First-principles data

With r2SCAN+rVV10, we obtain for Ge3Te4 in R-3m (treated as non-magnetic) a V/N of 27 Å³/atom.